Computed values

Crystal, Symmetry, Case, Functional, Remark, Surface energy [J/m²]
antimony oxysulfide(110) surface, Cmc2_1, 3.7 Å film, r2SCAN meta-GGA, doubtful: it includes the strain energy of another functional's geometry, 0.19
BaCuSi(100) surface, P4/nmm, 6.2 Å film, HSE06 hybrid DFT, doubtful: it includes the strain energy of another functional's geometry, 0.59
ZrMoN2, P31m, "(10-10) surface, 10.6 Å film", r2SCAN meta-GGA, -, 3.11
CrFe5Ni6(100) surface, C2/m, 18.2 Å film, BEEF-vdW, doubtful: it includes the strain energy of another functional's geometry, 2.13
RbKNaSb, F-43m, "(110) surface, 5.8 Å film", MS2, doubtful: it includes the strain energy of another functional's geometry, 0.19
Pd2AsTe(010) surface, P2_1/c, 16.1 Å film, AM05, doubtful: it includes the strain energy of another functional's geometry, 0.84
Ti2Rh, I4/mmm, "(001) surface, 19.4 Å film", r2SCAN meta-GGA, -, 2.84
SrIrCuO5, C2/c, "(010) surface, 9.4 Å film", MACE-MPA-0 (machine-learned potential), -, 1.07
UPt, Cmcm, "(001) surface, 6.0 Å film", PBEsol+SOC, doubtful, 1.70
anti-NiAs-type rhodium monoboride(10-10) surface, -, 11.6 Å film, DFT (PBEsol), -, 2.75
Sc3Zn4Al2, C2/m, "(010) surface, 4.3 Å film", r2SCAN meta-GGA, "doubtful: the cells may differ in a second way, such as a distortion that only some of them made, so their differences needn't come from the stated change", 1.43
TaVN(11-20) surface, P3m1, 4.5 Å film, r2SCAN meta-GGA, -, 2.92